| compound | symmetry | functional | result |
|---|---|---|---|
| BaB$_{2}$Se$_{6}$ | Cmce | r²SCAN with spin–orbit coupling | undoped Seebeck coefficient with scattering by density of states (900 K) 777 μV/K |
| TaMnNiPt | Pmmm | r²SCAN with spin–orbit coupling | magnetic anisotropy constant 2.76 MJ/m³; magnetic anisotropy energy 0.95 meV per magnetic atom; magnetic anisotropy field 17 T; magnetic hardness parameter 4.56; bound on the energy product 33 kJ/m³ |
| VNiAl2 | P4/mmm | r²SCAN | energy above hull 20 meV/atom |
| 6H-perovskite NaBa$_{3}$Ru$_{2}$O$_{9}$ | - | r²SCAN | Curie Weiss temperature 75 K |